Computed values

compound & space group & system & method & result \\
\hline
Ba4BiSbO & Cmcm & - & r²SCAN shifted to the HSE06 gap with spin–orbit coupling & real part of the refractive index for E ∥ a at 589 nm 3.29; n$_b$(589 nm) 3.64; refractive index along the c axis at 589 nm 3.35 \\
KTlS$_4$ & P1 & - & r²SCAN+rVV10 & formation energy -0.5 eV per atom \\
C$_{12}$H$_{20}$N$_2$O$_2$ & C2/c & - & HSE06 hybrid DFT & magnitude of the largest O magnetic moment within atomic spheres 0.28 Bohr magnetons; magnitude of the largest N magnetic moment within atomic spheres 0.23 Bohr magnetons \\
RbGdCdS$_3$ & Cmcm & - & r²SCAN+rVV10 & hole effective mass along b 0.88 m0; hole effective mass along a 2.3 m0; c-axis hole mass m$_h$,c 4.4 m0 \\
Ba$_3$Sn$_2$Sb$_4$ & C2/c & - & r²SCAN+rVV10 shifted to the HSE06 gap & theoretical absorption onset energy minus bandgap 0.45 eV; photon energy at which the direct absorption coefficient reaches 10 μm⁻¹ 1.40 eV; α at 589 nm (direct transitions only) 30 per μm; ideal solar cell efficiency for a 0.5 μm thick absorber with direct absorption only 15.2 % \\
PHF4 & P21/c & - & r²SCAN+rVV10 & energy separation between the two highest valence bands 0.00 eV \\
Li$_2$CaGeO$_4$ & I$\bar{4}$2m & - & r2SCAN meta-GGA & abs(C$_Q$) for Ca 1.71 MHz; highest Ca NQR frequency 0.367 MHz; V$_{zz}$(Ge) 1.58 ×10²¹ V/m²; η$_Q$(Ge) 0.00; abs(C$_Q$) for Ge 7.47 MHz; highest Ge NQR frequency 1.25 MHz \\
Ba2NiRuO6 & R-3m & - & r²SCAN+U & electron occupation of the 2p subshell per oxygen atom 5.1; DOS-weighted average of E − E$_F$ over occupied O 2p states -2.83 eV \\
ordered SrIr$_2$Sb$_{0.5}$As$_{1.5}$ & P$\bar{4}$m2 & - & r2SCAN meta-GGA & electron occupation of the 4s subshell per arsenic atom 1.7; DOS-weighted average of E − E$_F$ over occupied As 4s states -12.23 eV; electron occupation of the 4p subshell per arsenic atom 3.6; DOS-weighted average of E − E$_F$ over occupied As 4p states -4.80 eV \\
VFeSi$_2$ & Immm & - & HSE06 hybrid DFT & theoretical band gap 0.0 eV \\
CaY$_3$Ir & P2$_1$/m & - & r2SCAN meta-GGA & density of states at the Fermi level with spin-orbit coupling 0.82 per eV per atom; cohesive energy with SOC 4.57 eV per atom \\
SrCaZnP$_2$ & Cmc2$_1$ & - & r²SCAN shifted to the HSE06 gap & theoretical absorption onset energy minus bandgap 0.90 eV; photon energy at which the direct absorption coefficient reaches 10 μm⁻¹ 2.34 eV; α at 589 nm (direct transitions only) 5.4 per μm; ideal solar cell efficiency for a 0.5 μm thick absorber with direct absorption only 11.7 % \\
monoclinic NaN$_3$ & - & - & r²SCAN shifted to the HSE06 gap & theoretical absorption onset energy minus bandgap 0.67 eV; photon energy at which the direct absorption coefficient reaches 10 μm⁻¹ 6.14 eV; α at 589 nm (direct transitions only) 0.00 per μm; ideal solar cell efficiency for a 0.5 μm thick absorber with direct absorption only 0.0 % \\
ZrAuZn$_{11}$ & C2/m & - & r2SCAN meta-GGA & spectral width of the hyperbolic regime 0.00 eV; average interband contribution to Im(ε) in the 800–2500 nm range 44 \\
TaNb$_{12}$Bi$_3$ & Pmmm & - & r2SCAN meta-GGA & ε$_2$ at 0.5 eV excluding the intraband (Drude) term 102; ε$_2$ at 0.75 eV excluding the intraband (Drude) term 76; ε$_2$ at 1 eV excluding the intraband (Drude) term 53; ε$_2$ at 1.25 eV excluding the intraband (Drude) term 45; ε$_2$ at 1.5 eV excluding the intraband (Drude) term 40; ε$_2$ at 2 eV excluding the intraband (Drude) term 28 \\
Y$_3$Mn$_2$N$_6$ & I4/mmm & - & r2SCAN meta-GGA & electron occupation of the 4d subshell per yttrium atom 1.4; DOS-weighted average of E − E$_F$ over occupied Y 4d states -3.19 eV; electron occupation of the 3d subshell per manganese atom 5.1; DOS-weighted average of E − E$_F$ over occupied Mn 3d states -3.59 eV; electron occupation of the 2p subshell per nitrogen atom 4.1; DOS-weighted average of E − E$_F$ over occupied N 2p states -3.27 eV \\
Y$_3$Ag$_2$ & I4/mmm & - & r2SCAN meta-GGA & plasma energy 3.13 eV; root-mean-square Fermi velocity 4.02 ×10⁵ m/s; product of resistivity and mean free path 21.6 ×10⁻¹⁶ Ω m²; ħω_p,min 0.99 eV; highest plasma frequency ω$_p$ in any direction 3.77 eV; best-axis ρλ 15.1 ×10⁻¹⁶ Ω m² \\
Au4In3Sn3 & P3m1 & - & r2SCAN meta-GGA & electron occupation of the 5d subshell per gold atom 9.6; DOS-weighted average of E − E$_F$ over occupied Au 5d states -5.27 eV; electron occupation of the 5s subshell per indium atom 1.3; DOS-weighted average of E − E$_F$ over occupied In 5s states -5.55 eV; electron occupation of the 5p subshell per indium atom 2.0; DOS-weighted average of E − E$_F$ over occupied In 5p states -3.87 eV \\
FePdCu & C2/m & - & r2SCAN meta-GGA & Fe–Fe nearest-neighbor distance 2.54 Å; shortest Pd–Cu bond length 2.56 Å \\
Sr$_2$MgAu$_4$In$_3$ & P$\bar{4}$m2 & - & r2SCAN meta-GGA & ε$_2$ at 0.5 eV excluding the intraband (Drude) term 79; ε$_2$ at 0.75 eV excluding the intraband (Drude) term 38; ε$_2$ at 1 eV excluding the intraband (Drude) term 30; ε$_2$ at 1.25 eV excluding the intraband (Drude) term 25; ε$_2$ at 1.5 eV excluding the intraband (Drude) term 25; ε$_2$ at 2 eV excluding the intraband (Drude) term 13 \\
C$_8$H$_8$N$_2$S & P$\bar{1}$ & - & HSE06 hybrid DFT & theoretical band gap 3.0 eV \\
Cr$_3$Ni$_5$ & Cmmm & - & r2SCAN meta-GGA & bare conduction-electron plasma energy E$_p$ 3.62 eV; smallest principal value of unscreened ħω_p 3.32 eV; lowest plasmon frequency 11.09 eV; solar absorptance α$_s$ (opaque) 36 %; light transmittance τ$_v$ of a 10 nm layer 13 %; spectral width of the hyperbolic regime 0.00 eV \\
MnInGaO$_4$ & Imma & - & r²SCAN+U & slope of E$_g$ versus pressure 11.5 meV/GPa; theoretical hydrostatic deformation potential of the gap (dE_g/dlnV) -2.03 eV; theoretical derivative of the smallest direct gap with respect to ln V -2.03 eV; slope of ln(magnetic moment) vs. ln(volume) 0.09; bulk modulus of elasticity 175 GPa \\
CsZnAlF$_6$ & Imma & - & HSE06 hybrid DFT & theoretical smallest valence-to-conduction band separation at the same k-point 7.56 eV; theoretical band gap including spin-orbit coupling 7.55 eV \\
MgP2 & Pna21 & - & r2SCAN meta-GGA & hole effective mass along b 0.77 m0; c-axis hole mass m$_h$,c 1.2 m0; hole effective mass along a 1.4 m0 \\
C$_{10}$H$_{10}$FNO$_3$S & P$\bar{1}$ & - & r²SCAN+rVV10 & electron effective mass 6.50 m0 \\
Sc5TiIr6 & Immm & 193Ir Mössbauer spectrum & r2SCAN meta-GGA & mean isomer shift δ with respect to metallic iridium 1.15 mm/s \\
Na$_2$AgYF$_6$ & P2$_1$/c & - & r²SCAN with spin–orbit coupling & magnitude of the valence-band spin splitting 0.00 meV; k-linear spin-splitting coefficient of the valence band 0.00 eV Å; conduction-band spin splitting 0.00 meV; conduction-band spin-splitting constant α 0.00 eV Å \\
VMo4 & C2/m & - & r2SCAN meta-GGA & bare conduction-electron plasma energy E$_p$ 7.32 eV; smallest principal value of unscreened ħω_p 7.03 eV; lowest plasmon frequency 11.16 eV; plasmonic figure of merit −ε′/ε″ at 633 nm 0.01; solar absorptance α$_s$ (opaque) 34 %; light transmittance τ$_v$ of a 10 nm layer 14 % \\
CaIrPtGe2 & I-4m2 & - & r2SCAN meta-GGA & shortest Ir–Ge bond length 2.49 Å; shortest Pt–Ge bond length 2.49 Å; shortest Ca–Ge bond length 3.18 Å \\
Cs$_2$KCoCl$_6$ & Immm & - & r²SCAN+U+rVV10 & formation energy -1.7 eV per atom \\
Rb$_2$Ac$_2$NpS$_6$ & C2/m & - & r²SCAN+rVV10 & hole effective mass along b 3.1 m0; hole effective mass along a 5.4 m0 \\